Simulation summary

r2SCAN with HSE06 band edges run on PbTi3O7 (P21/m), Pb_i center (remark: further charges may be stable) finished: transition level above valence band (+4/+2) = 0.85 eV, transition level below conduction band (+4/+2) = 2.46 eV
DD-RSH-CAM run on molybdenum disulfide (P63/mmc), V_S center (remark: The perfect crystal gains by a distortion that a defect or a carrier set off in another calculation, so it is probably unstable at 0 K, and these numbers are for the undistorted form) finished: transition level above valence band (0/-1) = 1.33 eV, transition level below conduction band (0/-1) = 0.50 eV
HSE06 run on Tl3NbSe4 (I-43m), (111) surface plane, terminated by 3 Se over Tl3Nb and 3 Se, from the bulk band edges finished: ionization potential = 6.25 eV
r2SCAN with HSE06 band edges run on gamma-yttrium disilicate (P21/c), Mg_Y center, in the growth limit that most favours this defect (remark: further charges may be stable) finished: formation energy with Fermi level at valence band top (charge 0) = 1.81 eV, formation energy with Fermi level at valence band top (charge -1) = 3.51 eV
HSE06 run on 4H-silicon carbide, Ga_Si–Ga_Si pair finished: net spin moment (charge -1) = 1 μB, net spin moment (charge -2) = 0 μB
r2SCAN+rVV10 with HSE06 band edges run on CuAu-ordered InAlAs2 (P-4m2), V_As center, in the growth limit that most favours this defect (remark: further charges may be stable) finished: formation energy with Fermi level at valence band top (charge -3) = 7.19 eV
HSE06 run on monoclinic ZrO2 (P21/c), La on Zr's site next to Mg on Zr's site (remark: the host may rearrange around La_Zr–Mg_Zr(+1); a lower state of La_Zr–Mg_Zr(+1) may be missing; shallow levels aren't counted) finished: highest stable charge = 1 e
r2SCAN run on Cr0.75Mo0.25 (Im-3m), random substitutional alloy finished: mixing energy = 91.0 meV/atom, interaction parameter = 0.485 eV per shared site, density = 7.66 g/cm³, volume above Vegard's law = 0.3 %
r2SCAN+U run on Ni0.75Fe0.25Ta2O6 (P42/mnm), random substitutional alloy finished: mean nearest neighbour distances (Ni–O) = 2.09 Å, mean nearest neighbour distances (Fe–O) = 2.13 Å
r2SCAN with HSE06 band edges run on Ag2BeGeS4 (I-4), Ge_S center finished: transition level above valence band (-1/-2) = 2.63 eV, transition level below conduction band (-1/-2) = 0.03 eV
r2SCAN with HSE06 band edges run on MgHf2O5 (Cmcm), Mg_i center (remark: further charges may be stable) finished: emission width at 300 K (hole capture at charge 0) = 0.69 eV
HSE06 run on CuAu-I ordered InGaAs2, V_As–Zn_Ga pair, chemically ordered alloy finished: binding energy (positive if they attract) (Zn_Ga(-1) + v_As(+1) + 2 h⁺ → Zn_Ga–v_As(+2)) = 0.75 eV, binding energy (positive if they attract) (Zn_Ga(-1) + v_As(+1) → Zn_Ga–v_As(0)) = 0.67 eV
r2SCAN run on cubic lanthanum oxide, (201) surface plane, terminated by O (out of 3 O) over La, La, 2 O, 2 O (out of 3 O) and O finished: outer atoms move out from slab middle (O) = -0.19 Å
r2SCAN run on BaZnAsF (P4/nmm), (101) surface, ending in Ba over ZnF, from the bulk band edges finished: ionization potential = 2.44 eV
r2SCAN run on aluminum nitride, V_Al–Si_Al pair (remark: v_Al can rearrange into a lower defect) finished: binding energy (positive if they attract) (Si_Al(+1) + v_Al(+1) → Si_Al–v_Al(+2)) = -0.39 eV, binding energy (positive if they attract) (Si_Al(+1) + v_Al(0) → Si_Al–v_Al(+1)) = 0.27 eV, binding energy (positive if they attract) (Si_Al(+1) + v_Al(-1) → Si_Al–v_Al(0)) = 1.01 eV, binding energy (positive if they attract) (Si_Al(+1) + v_Al(-2) → Si_Al–v_Al(-1)) = 1.39 eV, binding energy (positive if they attract) (Si_Al(+1) + v_Al(-3) → Si_Al–v_Al(-2)) = 1.83 eV
HSE06 run on marcasite-type OsAs2, (010) surface plane, terminated by As over Os, from the bulk band edges finished: ionization potential = 5.88 eV
r2SCAN+rVV10 with HSE06 band edges run on barium hexaselenohypodiphosphate (P21/c), H_i center (remark: further charges may be stable) finished: transition level above valence band (+1/-1) = 1.60 eV, transition level below conduction band (+1/-1) = 1.53 eV
r2SCAN with HSE06 band edges run on LaCuTeS (P21/c), F_Te center finished: transition level above valence band (+1/0) = 1.05 eV, transition level below conduction band (+1/0) = 0.01 eV
r2SCAN+rVV10 with HSE06 band edges run on HgGa4Sb4Te (R3m), Te_Sb center, 3a site (0, 0, 0.05), most favorable growth conditions for the defect finished: formation energy with Fermi level at valence band top (charge +1) = 0.07 eV, formation energy with Fermi level at valence band top (charge 0) = 0.64 eV, formation energy with Fermi level at valence band top (charge -1) = 1.95 eV
HSE06 run on HfZrO4 (Pc), Sr on Hf's site next to Sr on Hf's site, an ordered alloy finished: net spin moment (charge -2) = 0 μB
r2SCAN with HSE06 band edges run on RbZn2(BO3)Cl2 (R32), Be on B's site (remark: further charges may be stable) finished: zero phonon line (electron capture at charge 0) = 3.50 eV, relaxation energy (electron capture at charge 0) = 0.97 eV, mean phonon energy (electron capture at charge 0) = 76 meV, classical barrier to nonradiative capture (electron capture at charge 0) = 1.66 eV, emission peak if radiative (electron capture at charge 0) = 2.54 eV, emission width at 300 K (electron capture at charge 0) = 0.67 eV
HSE06 run on Rb5GeP3 (Pnma), (101) surface plane, terminated by RbP over 2 Rb, from the bulk band edges finished: electron affinity = 1.43 eV
r2SCAN+rVV10 with HSE06 band edges run on C16H12N2O8 (P-1), S on O's site, site 2i at 0.25 0.5 0.7, in equilibrium with the phases into which the crystal would decompose finished: formation energy with Fermi level in mid gap = -0.04 eV
r2SCAN with HSE06 band edges run on Ruddlesden-Popper strontium orthostannate (I4/mmm), V_O center, 4e (0, 0, 0.16), under optimal growth conditions for forming this defect (remark: further charges may be stable) finished: formation energy with Fermi level in mid gap = 0.40 eV